DFT results

Mo(110)/a-SiO2/Mo(110) MIM structure with 1.8 added oxygen atoms per nm², model's 4 Mo atoms bonded to eight Mo and one O in the electrode in a stack
functional: PBEsol on r2SCAN geometries
remark: atoms' shifts narrowly missed their lab check; one small model of the interface; the stack has a lower, rebuilt form
mean initial-state Mo 3d binding-energy shift (relative to the mean line inside the electrode): 0.00 eV
lowest initial-state Mo 3d binding-energy shift (relative to the mean line inside the electrode): -0.07 eV
highest initial-state Mo 3d binding-energy shift (relative to the mean line inside the electrode): 0.08 eV